Within r²SCAN+U, Ca2CeMoO6 in P21/c is found to have a calculated E_g (direct) of 1.01 eV. monoclinic RbHCl in P2_1/c, monoclinic was studied in HSE06, where its calculated E_g (direct) equals 6.65 eV and its calculated energy gap including spin-orbit interaction equals 6.59 eV.